First-principles data

A Cu substitutional on Ag in chalcopyrite silver gallium diselenide (1 in 10) was studied in DFT (PBEsol), where its energy of substitution equals -0.08 eV.

Within HSE06+D3(BJ), a nanosheet of rhombohedral UNa₂I₆ in R3̄ (1 layer) is found to have a maximum spin magnetic moment on a single atom of 2.053 μ_B.

Within DFT (PBEsol), a vanadium substitutional on Co in Heusler SnCo₂Mn (1 in 16) (remark: doubtful) is found to have a N(E) within ~0.4 eV of E_F of 0.499 states/eV per atom, a spin polarisation in the vicinity of the Fermi level of 34.44 %, a M_tot per cell of 36.31 μ_B and a maximum spin magnetic moment on a single atom of 3.165 μ_B.

Within r2SCAN+rVV10, the A15 iron(001) surface (5.0 Å film) is found to have a net magnetic moment μ of 2.87 μB/atom.

Within GFN1-xTB (tight binding), a neutral Ti monovacancy (site 3 of 3) in trigonal Ti₃S₅Te in P3m1 (36-atom cell) is found to have a N(E) within ~0.4 eV of E_F of 1.084 states/eV per atom.

A W substitutional on Zr (site 1 of 2) in monoclinic ordered Zr₀.₆Ti₀.₄N in C2/m (1 in 15) was studied in HSE06 hybrid DFT, where its energy of substitution equals 3.73 eV.

Within v2-sregTM, monoclinic Sc₅SeS₅ in C2/m is found to have a N(E) within ~0.4 eV of E_F of 0.387 states/eV per atom.

Mg3Ni2Ga in Fd-3m was studied in PBEsol+DMFT, where its largest long-lived d-shell local moment in the paramagnetic state equals 0.035 μ_B and its highest instantaneous on-site magnetic moment of the d electrons equals 0.920 μ_B.

A Nb substitutional on Ta (site 1 of 2) in hexagonal MoWTaP₃ in P6̄m2 (1 in 6) was studied in HISS, where its N(E) within ~0.4 eV of E_F equals 0.338 states/eV per atom.

Within r2SCAN meta-GGA, the rhombohedral SnAg₃Mg₄(112̄0) surface in R3̄m (11.8 Å film) is found to have a computed bandgap energy of 0.00 eV.

Within HSE06 hybrid DFT, a neutral O monovacancy (site 1 of 6) in rhombohedral GaZn₃ScO₆ in R3m (33-atom cell, from the pure elements) is found to have a ΔE_f of 4.39 eV.

Within HSE12, tetragonal CoFe₃V₄Ta₄ in P4/nbm (remark: doubtful: the cell isn't fully relaxed) is found to have a N(E) within ~0.4 eV of E_F of 0.597 states/eV per atom and a mixing energy relative to TaVCo and TaVFe in the P4/nbm structure of 2.510 meV atom⁻¹.

the tetragonal magnesium sulphide(101) surface in P4₂/mnm (10.5 Å film) was studied in vdW-DF-cx, where its ionization energy equals 6.30 eV.

A neutral Cu monovacancy in orthorhombic Al₆CuPt in Pmmm (32-atom cell) was studied in DFT (PBEsol), where its N(E) within ~0.4 eV of E_F equals 0.390 states/eV per atom.

Within HSE06 hybrid DFT, tetragonal Mo₃Nb₂Hf in P4/mmm is found to have a N(E) within ~0.4 eV of E_F of 0.885 states/eV per atom.

rhombohedral Rh₄FeSi₂ in R3̄m was studied in r2SCAN meta-GGA, where its N(E) within ~0.4 eV of E_F equals 0.321 states/eV per atom, its spin polarisation in the vicinity of the Fermi level equals -9.33 % and its maximum spin magnetic moment on a single atom equals 3.314 μ_B.

A neutral vanadium monovacancy (next to 1 S and 5 Se) in monoclinic ordered MoVS₂.₅Se₁.₅ in Pm (24-atom cell, from the pure elements) was studied in HSE06+D3(BJ) (remark: doubtful: it includes the strain energy of another functional's geometry), where its ΔE_f equals 4.65 eV.

Within MVS, a Bi substitutional on Y in β-YDS in C2/m (1 in 6) is found to have a computed maximum gap around the Fermi energy of 4.704 eV and a computed HOMO-LUMO gap of 4.704 eV.

Ni5Ga2Sb in I4/mmm was studied in SevenNet-0 (machine-learned potential), where its Voigt–Reuss–Hill shear modulus equals 36.54 GPa, its Young's modulus (Voigt–Reuss–Hill average) equals 102.0 GPa, its elastic stiffness c11 equals 214.3 GPa, its elastic stiffness c12 equals 132.2 GPa, its elastic stiffness c13 equals 147.9 GPa and its elastic stiffness c33 equals 186.3 GPa.

Within HSE06 hybrid DFT, a Sb substitutional on Pd in cubic In₇Pd₃ in Im3̄m (1 in 12) is found to have a N(E) within ~0.4 eV of E_F of 0.245 states/eV per atom.

cubic Ba₂As in Fm3̄m was studied in HSE06 hybrid DFT, where its N(E) within ~0.2 eV of E_F equals 0.490 states/eV per atom and its ⟨v_F⟩ equals 4.976 10⁵ m/s.

In substituting for Ti in C15 TiCo2 in Fd-3m (1 in 8) was studied in HSE06 hybrid DFT, where its N(E) within ~0.4 eV of E_F equals 0.833 states/eV per atom.

Mn3Ga in Pm-3m was studied in DFT-LDA, where its net magnetic moment μ equals 0.99 μB/atom. In the lab, Mn3Ga (D0_22, I4/mmm) shows a saturation moment per atom of 0.1 μB.

the monoclinic Co₂Sc₂Si(100) surface in C2/c (12.7 Å film) was studied in HSE12s, where its vacuum work function equals 3.61 eV.